crystal  space group  system  method  remark  result
Ca2Ni3CuSi2  P3m1, no. 156  (11-20)-oriented surface, t_film = 6.0 Å  HSE12s  doubtful: it includes the strain energy of another functional's geometry  surface energy 1.4 J/m²
LiCuAl2Se4  I-4  neutral Li vacancy, 64-atom cell, from the pure elements  GGA-PBEsol  -  formation energy 2.6 eV